DFT results

[r²SCAN+rVV10] O3 adsorbed on Ru(0001), with a full layer of H in fcc hollows, coverage 0.99 per nm², intact (remark: at best metastable, as a reacted form is lower in r2SCAN+rVV10; a bond of the surface opens): length of the shortest adsorbate-to-surface O-Ru bond = 2.02 Å, largest change in O-O bond length on adsorption = 0.162 Å